Computed values

We ran LAK on r²SCAN geometries on an In atom (bonded to 5 O; 2.97 Å from the defect) at an O vacancy holding one H (charge -1; as H on metal; the missing O was bonded to 2 In and 2 Ga; nearest metals Ga at 2.1 Å, In at 2.4 Å, Ga at 2.4 Å, In at 2.8 Å and In at 3.2 Å) in a-InGaZnO₄ (cooling rate 270 K/ps) (remark: such values missed their lab check, which had only other elements; a learned potential made the glass; it may ionize in a larger cell; metals trap two of the electrons, and in HSE06 such forms are almost never as stable as charge +1; includes a lasting rearrangement of the glass) and found that its ¹¹⁵In NQCC (C_Q) is 224 MHz.
When an In atom (neighbours O at 2.16, 2.16, 2.22 and 2.34 Å; H at 1.74 Å; nearest metal In at 3.15 Å; 1.74 Å from the defect) at an O vacancy holding one H (charge +1; as H on metal; the missing O was bonded to 1 In and 2 Ga; nearest metals In at 1.9 Å, Ga at 2.4 Å, Ga at 2.7 Å, Zn at 3.2 Å and Zn at 3.3 Å) in amorphous multicomponent oxide with In, Ga and Zn cations in a mole ratio of 2:1:1 is calculated with r²SCAN (remark: such values missed their lab check, which had only other elements; a learned potential made the glass), the ¹¹⁵In NQCC (C_Q) is -406 MHz and the EFG asymmetry parameter η is 0.57.
When an In atom (bonded to 5 O and 1 H; to 6 O without the defect; 2.18 Å from the defect) at an O vacancy holding two H (charge 0; as two H on metals; the missing O was bonded to 2 In and 2 Ga; nearest metals Ga at 1.7 Å, Ga at 2.2 Å, In at 2.4 Å, In at 2.4 Å and Zn at 3.6 Å) in amorphous multicomponent oxide with In, Ga and Zn cations in a mole ratio of 4:2:3 is calculated with HSE06 on r²SCAN geometries (remark: such values missed their lab check, which had only other elements; a learned potential made the glass; the sign means little, as η is near 1), the ¹¹⁵In NQCC (C_Q) is 142 MHz.
We ran HSE06 on r²SCAN geometries on an In atom (bonded to 6 O; 2.60 Å from the defect) at interstitial H (charge -1; as a hydroxyl; nearest metals Zn at 2.5 Å, In at 2.6 Å, In at 2.7 Å, In at 3.4 Å and In at 3.6 Å) in amorphous In-Ga-Zn oxide (In:Ga:Zn = 10:1:1) (remark: such values missed their lab check, which had only other elements; a learned potential made the glass; it may ionize in a larger cell; metals trap two of the electrons, and in HSE06 such forms are almost never as stable as charge +1; includes a lasting rearrangement of the glass) and found that its ¹¹⁵In NQCC (C_Q) is -157 MHz.
We ran r²SCAN on an In atom (bonded to 5 O; to 6 O without the defect; 3.18 Å from the defect) at an O vacancy holding two H (charge 0; as two H on metals; the missing O was bonded to 4 In; nearest metals In at 2.1 Å, In at 2.4 Å, In at 2.7 Å, In at 2.8 Å and In at 3.5 Å) in In₂O₃ with an amorphous structure (remark: such values missed their lab check, which had only other elements; a learned potential made the glass; includes a lasting rearrangement of the glass) and found that its ¹¹⁵In NQCC (C_Q) is 179 MHz and its EFG asymmetry parameter η is 0.33.
When an In atom (bonded to 5 O; to 6 O without the defect; 2.82 Å from the defect) at interstitial H (charge +1; as a hydroxyl; nearest metals Ga at 2.5 Å, Ga at 2.6 Å, Ga at 2.6 Å, In at 2.8 Å and In at 2.9 Å) in amorphous In-Ga oxide (In:Ga = 2:1) is calculated with HSE06 on r²SCAN geometries (remark: such values missed their lab check, which had only other elements; a learned potential made the glass), the ¹¹⁵In NQCC (C_Q) is 279 MHz.
When an In atom (bonded to 7 O; to 6 O without the defect; 2.63 Å from the defect) at interstitial H (charge -1; as a hydroxyl; nearest metals Zn at 2.4 Å, Zn at 2.5 Å, Zn at 2.5 Å, Zn at 2.5 Å and Zn at 2.6 Å) in a-InZnO (In:Zn = 1:5) is calculated with LAK on r²SCAN geometries (remark: such values missed their lab check, which had only other elements; a learned potential made the glass; it may ionize in a larger cell; metals trap two of the electrons, and in HSE06 such forms are almost never as stable as charge +1; the sign means little, as η is near 1), the ¹¹⁵In NQCC (C_Q) is -118 MHz.
We ran HSE06 on r²SCAN geometries on an In atom (with a share of the trapped electrons; neighbours O at 2.10, 2.16, 2.28 and 2.45 Å; nearest metal Ga at 2.55 Å; 4.36 Å from the defect) at an O vacancy holding one H (charge -1; as H on metal; the missing O was bonded to 1 In, 1 Ga and 1 Zn; nearest metals In at 2.0 Å, Zn at 2.1 Å, Ga at 2.6 Å, Ga at 3.2 Å and Zn at 3.5 Å) in amorphous multicomponent oxide with In, Ga and Zn cations in a mole ratio of 1:2:1 (remark: such values missed their lab check, which had only other elements; a learned potential made the glass; metals trap two of the electrons, and in HSE06 such forms are almost never as stable as charge +1; includes a lasting rearrangement of the glass) and found that its ¹¹⁵In NQCC (C_Q) is -398 MHz and its EFG asymmetry parameter η is 0.53.
We ran LAK on r²SCAN geometries on an In atom (bonded to 6 O at 2.07 to 2.35 Å) in amorphous multicomponent oxide with In, Ga and Zn cations in a mole ratio of 5:1:6 (quenched structure 2, no defects) (remark: such values missed their lab check, which had only other elements; a learned potential made the glass) and found that its ¹¹⁵In NQCC (C_Q) is -217 MHz.
When an In atom (bonded to 6 O; 2.95 Å from the defect) at interstitial H (charge +1; as a hydroxyl; nearest metals Ga at 2.3 Å, Zn at 2.5 Å, Zn at 2.9 Å, In at 3.0 Å and In at 3.1 Å) in amorphous multicomponent oxide with In, Ga and Zn cations in a mole ratio of 2:2:1 is calculated with HSE06 on r²SCAN geometries (remark: such values missed their lab check, which had only other elements; a learned potential made the glass), the ¹¹⁵In NQCC (C_Q) is 185 MHz.
We ran r²SCAN on an In atom (bonded to 6 O; 3.97 Å from the defect) at interstitial H (charge -1; as H on metal; nearest metals In at 1.8 Å, In at 1.9 Å, Ga at 2.8 Å, Ga at 3.0 Å and Ga at 3.7 Å) in a-InGaO (In:Ga = 3:1) (remark: such values missed their lab check, which had only other elements; a learned potential made the glass; usually not the lowest form at this charge) and found that its ¹¹⁵In NQCC (C_Q) is -143 MHz and its EFG asymmetry parameter η is 0.74.